First-principles data

Within r2SCAN, ScHf<sub>2</sub>Al<sub>9</sub> (P4/mmm) is found to have a Hf NQCC (absolute value) of 156 MHz and a highest NQR transition frequency for Hf of 33.4 MHz.

Ca2ScAlS5 (calcium scandium aluminum sulfide) (#36) was studied in r2SCAN, where its Al NQCC (absolute value) equals 5.82 MHz and its highest NQR transition frequency for Al equals 1.59 MHz.

TaCrIr<sub>2</sub> (P4/mmm) was studied in r2SCAN, where its Cr NQCC (absolute value) equals 3.85 MHz and its highest NQR transition frequency for Cr equals 1.93 MHz.

Within r2SCAN, Ti<sub>3</sub>AlN (Cmcm) is found to have a N NQCC (absolute value) of 0.376 MHz and a highest NQR transition frequency for N of 0.323 MHz.

KMnCrCl<sub>5</sub> (C2/c) was studied in r2SCAN+U+rVV10, where its Mn NQCC (absolute value) equals 20.2 MHz, its highest NQR transition frequency for Mn equals 5.48 MHz, its V<sub>zz</sub> at the Cr nucleus equals -6.18 ×10²¹ V/m², its Cr-site field-gradient asymmetry parameter equals 0.17, its Cr NQCC (absolute value) equals 22.4 MHz and its highest NQR transition frequency for Cr equals 11.3 MHz.

CsLu<sub>2</sub>F<sub>7</sub> (Cmmm) was studied in r2SCAN, where its Lu NQCC (absolute value) equals 606 MHz and its highest NQR transition frequency for Lu equals 117 MHz.

Within r2SCAN, Au8AlGe2 (Immm) is found to have a Ge NQCC (absolute value) of 24.6 MHz and a highest NQR transition frequency for Ge of 3.83 MHz.

Within r2SCAN, La<sub>2</sub>NiZnC (P4/mmm) is found to have a Ni NQCC (absolute value) of 22.5 MHz, a highest NQR transition frequency for Ni of 11.3 MHz, a V<sub>zz</sub> at the Zn nucleus of -1.54 ×10²¹ V/m², a Zn-site field-gradient asymmetry parameter of 0.00, a Zn NQCC (absolute value) of 4.54 MHz and a highest NQR transition frequency for Zn of 1.36 MHz.

Nb<sub>2</sub>InC (R-3m) was studied in r2SCAN, where its In NQCC (absolute value) equals 442 MHz, its highest NQR transition frequency for In equals 73.7 MHz, its V<sub>zz</sub> at the C nucleus equals 0.18 ×10²¹ V/m² and its C-site field-gradient asymmetry parameter equals 0.00.

NH4In(HPO3)2 (P63mc) was studied in r2SCAN+rVV10, where its In NQCC (absolute value) equals 12.6 MHz and its highest NQR transition frequency for In equals 2.10 MHz.

Within r2SCAN, Zn<sub>4</sub>In<sub>2</sub>Ga<sub>5</sub> (C2/m) is found to have an In NQCC (absolute value) of 39.4 MHz and a highest NQR transition frequency for In of 6.36 MHz.

Within r2SCAN, BaAlSn (P-6m2) is found to have an Al NQCC (absolute value) of 0.646 MHz, a highest NQR transition frequency for Al of 0.194 MHz, a V<sub>zz</sub> at the Sn nucleus of -4.67 ×10²¹ V/m² and a Sn-site field-gradient asymmetry parameter of 0.00.

KGdGeSe<sub>4</sub> (P2<sub>1</sub>) was studied in r2SCAN+rVV10, where its Gd NQCC (absolute value) equals 221 MHz, its highest NQR transition frequency for Gd equals 115 MHz, its V<sub>zz</sub> at the Ge nucleus equals -2.06 ×10²¹ V/m², its Ge-site field-gradient asymmetry parameter equals 0.89, its Ge NQCC (absolute value) equals 9.77 MHz and its highest NQR transition frequency for Ge equals 1.52 MHz.

Within r2SCAN, Ca2NiCuSn4 (Amm2) is found to have a Cu NQCC (absolute value) of 6.02 MHz and a highest NQR transition frequency for Cu of 3.01 MHz.

C<sub>6</sub>H<sub>6</sub>BIO<sub>2</sub> (P-1) was studied in r2SCAN+rVV10, where its I NQCC (absolute value) equals 1742 MHz and its highest NQR transition frequency for I equals 521 MHz.

TlPbUBr<sub>6</sub> (P-31c) was studied in r2SCAN+U, where its Br NQCC (absolute value) equals 85.0 MHz and its highest NQR transition frequency for Br equals 44.1 MHz.